Calculated properties

When Ba4Y2ScInSe10 (Cm) is calculated with r²SCAN, the mean distance from In to its 4 nearest neighbours is 2.631 Å and the mean distance from Sc to its 4 nearest neighbours is 2.632 Å.
We ran PBE on Al3In2GaN6 (P1) and found that its mean distance from In to its 4 nearest neighbours is 2.186 Å.
We ran LDA on ordered In0.75Al0.25N (Cm) and found that its mean distance from In to its 4 nearest neighbours is 2.128 Å.
We ran PBEsol on Al2In2GaAs5 (Pm) and found that its mean distance from In to its 4 nearest neighbours is 2.609 Å and its mean distance from Al to its 4 nearest neighbours is 2.467 Å.
We ran PBEsol on Al5InP3As3 (Pm) and found that its mean distance from In to its 4 nearest neighbours is 2.533 Å and its mean distance from Al to its 4 nearest neighbours is 2.424 Å.
When In4Ga3AlN8 (Pm) is calculated with PBE, the mean distance from In to its 4 nearest neighbours is 2.152 Å.
We ran PBEsol on ordered InAs0.6Sb0.4 (Cm) and found that its mean distance from In to its 4 nearest neighbours is 2.712 Å.
When Al2InGaTeSe3 (Cm) is calculated with PBE+D3(BJ), the mean distance from In to its 4 nearest neighbours is 2.671 Å and the mean distance from Al to its 4 nearest neighbours is 2.502 Å.
When monoclinic InGaO3 (C2/m) is calculated with PBE, the mean distance from In to its 4 nearest neighbours is 2.142 Å.
When AlIn5P2As3Sb (Cm) is calculated with r²SCAN, the mean distance from In to its 4 nearest neighbours is 2.646 Å and the mean distance from Al to its 4 nearest neighbours is 2.488 Å.
We ran PBEsol on In2AlPAs2 (Pm) and found that its mean distance from In to its 4 nearest neighbours is 2.586 Å.
We ran PBEsol on InGaAlN3 (Cm) and found that its mean distance from In to its 4 nearest neighbours is 2.103 Å.